Compound  Space group  System  Theory  Remark  Result
adsorbate-free Al(111) surface  -  ordered monolayer of the phosphonic acid C10H6F17O3P (R-PO(OH)2 → RPO3H* + ½ H2, R = 1H,1H,2H,2H-perfluorodecyl), 2.42 molecules per nm², 1 per cell  r²SCAN+rVV10 on rev-vdW-DF2 geometries  not checked against measurements  substrate workfunction (WF) before SAM deposition 4.18 eV
bare MgO (100) substrate  -  Al atom (bonded to 3 C, and to O of the surface) of intact adsorbed AlEt3, coverage 0.71 per nm²  r²SCAN ΔSCF on r²SCAN+rVV10 geometries  its lab check passed, but had no case like this; its calibration, in a metal, may not carry over  E_B(Al 2p3/2) (adsorbate-free surface E_vac = 0, calibrated to one experimental line) 76.61 eV
amorphous In-Ga-O with In:Ga = 1:5  -  O atom (bonded to 3 Ga; 3.73 Å from the defect) at an O vacancy with one H 3.2 Å away (charge -1; as H on metal; the missing O was bonded to 3 Ga; the metals nearest to the vacant site are Ga at 1.6 Å, In at 1.8 Å, Ga at 2.1 Å, Ga at 3.1 Å and Ga at 3.4 Å)  r2SCAN  such values missed their lab check; a learned potential made the glass; metals trap two of the electrons, and in HSE06 such forms are almost never as stable as charge +1  ¹⁷O quadrupolar coupling constant C_Q 6.59 MHz; asymmetry parameter of the nuclear quadrupole interaction 0.21
reaction 28/5 CuAl(s) + [CuCl]4(g) → 16/15 Cu9Al4(s) + 2/3 [AlCl3]2(g)  -  -  RPBE//rev-vdW-DF2  this method missed its lab check, putting depositions too far uphill  reaction energy without zero-point or thermal corrections -4.71 eV; Gibbs reaction energy at 200 °C, all gases at 1 bar each -4.26 eV; Gibbs reaction energy at 300 °C, all gases at 1 bar each -4.17 eV; Gibbs reaction energy at 400 °C, all gases at 1 bar each -4.09 eV
interstitial H in amorphous In-Hf-Zn oxide (In:Hf:Zn = 3:1:2)  -  145-atom sample no. 3  DD-PBE0  a learned potential made the glass; not checked against measurements  (+1/-1) transition level below the conduction band minimum (most stable site for each charge state, hydride only for charge -1) -0.35 eV; energy separation E_C − E_T for the +1/-1 transition between the lowest-energy sites of the two charge states -0.03 eV
Al1 C1 Ti2  P63/mmc, No. 194  point defect P_i, most stable site, P next to 3 Al and 6 Ti, P taken from PH3 with release of H2  RPBE on rescaled r²SCAN geometries  not checked against measurements  E_sol (no ZPE) -0.09 eV; solution energy including r2SCAN zero-point energy -0.26 eV
w-AlN(0001) capacitor (W(110) electrodes, shorted, V = 0)  -  8 cation planes thick, bcc W strained to fit the film, abrupt single-domain model, polarized from bottom to top, with one N vacancy in the outermost layer at the bottom interface, one per 42 Å², neutral cell, planes counted from the interface that the polarization points away from  r²SCAN+rVV10  not checked against measurements  energy shift of the bands in cation layer 1 upon defect formation (E_F set to zero) -0.16 eV; energy shift of the bands in cation layer 2 upon defect formation (E_F set to zero) -0.10 eV; energy shift of the bands in cation layer 3 upon defect formation (E_F set to zero) -0.07 eV; energy shift of the bands in cation layer 4 upon defect formation (E_F set to zero) -0.06 eV; energy shift of the bands in cation layer 5 upon defect formation (E_F set to zero) -0.04 eV; energy shift of the bands in cation layer 6 upon defect formation (E_F set to zero) -0.02 eV
bare Si0.5Ge0.5(100), with buckled dimers (p(2×2))  -  S atom (in F3S; bonded to 3 F, and to Ge of the surface) of reacted SF6 (split into F3S (on Ge), F (on Ge) and 2 × F (on Si)), coverage 0.82 per nm²  PBEsol ΔSCF on r²SCAN+rVV10 geometries  its lab check passed, but had no case like this; one random arrangement of the alloy; other products may be lower; less sure, as electrons probably drifted into a level that the hole pulls down  E_B(S 2p3/2) (adsorbate-free surface E_vac = 0, calibrated to one experimental line) 170.90 eV